Simulation summary

Task: estimate the r²SCAN result for La3Zn3HfTaO12 (Ia-3).
Answer: calculated smallest direct gap 4.37 eV

Q: What does r²SCAN+rVV10 give for AgIn(CO3)2 (P63/m)?
A: The E_form is -1.41 eV atom⁻¹.